ordered In0.6Ga0.4P0.6Sb0.4 (space group Cm), (010) face, 8.4 Å thick film
functional: HSE06
average nearest-neighbor distance ⟨dNN⟩: 2.486 Å
height difference between the highest and lowest nuclei in the film: 7.592 Å
smallest interatomic separation: 2.336 Å

BiK2ScTe4 (space group P2/m), Sn(Bi), 1 out of 4
functional: r²SCAN
energy of substitution: 0.45 eV